r2SCAN+rVV10 run on SiMe3Cl adsorbed on Ge(100)-(2×1), with one OH and one H on each dimer, and every OH on the same side of the row, coverage 0.78 per nm², reacted: split into SiC3H9 (on O) and Cl (unbound), 1 Si-Cl bond opened (remark: not checked against measurements; other products may be lower) finished: reactive adsorption energy from the gas (negative if exothermic) = -0.94 eV
r2SCAN+rVV10 run on SiH3(NMe2) adsorbed on fluorinated bixbyite In2O3(111), with 3.4 bridging F per nm², coverage 0.56 per nm², reacted: split into SiC2H8N (on In and O) and H (on O), 1 Si-H bond opened (remark: not checked against measurements; electrons probably enter the slab's conduction band, so it's sensitive to the cell and method; other products may be lower) finished: reactive adsorption energy from the gas (negative if exothermic) = -1.71 eV